Computed values

Compound	System	Theory	Base-10 logarithm of the forward reaction rate constant in s⁻¹ at 200 °C	Base-10 logarithm of the forward reaction rate constant in s⁻¹ at 300 °C	Base-10 logarithm of the forward reaction rate constant in s⁻¹ at 400 °C	log10 of the reverse rate coefficient in s⁻¹ per surface site at 300 °C, for unit coverages of the reacting species
reaction HCOOH* → HCO* + OH* on Ir(211) precovered with 1.6 (MeCp) per nm²	slab area 1.82 × 10⁻¹⁴ cm² per cell	harmonic transition-state theory on RPBE//rev-vdW-DF2	6.4	7.3	8.0	0.2